DFT results

BaSn2O3 [P4/nmm, #129]
functional: DFT (LDA)
remark: without LO-TO splitting
top optical phonon: 451 cm⁻¹

Al4AsP3 [P-43m]
functional: DFT-PBE
remark: without LO-TO splitting
top optical phonon: 418 cm⁻¹

WTiGe2 [Pmm2]
functional: PET-MAD-S 1.6 (machine-learned potential)
remark: without LO-TO splitting
top optical phonon: 326 cm⁻¹

GaScN2 [P3m1], on the lattice of GaAlN2
functional: DFT-PBEsol
remark: without LO-TO splitting
top optical phonon: 753 cm⁻¹